At the DFT (r2SCAN) level, solute Ag atoms in RuTi in Pm-3m (element-rich limits at μ_i = μ_i(pure element) or where a vacancy formation energy reaches zero, other compounds neglected) (remark: this method missed its lab check; may not be converged with the cell's size; this route is in doubt) shows a Ru-rich equilibrium activation enthalpy of diffusion via V_Ti, with its most stable site as the zero of energy of 5.02 eV and an activation energy for Ti-vacancy-mediated diffusion at equilibrium under Ti-rich conditions, referenced to the most stable site of 8.52 eV.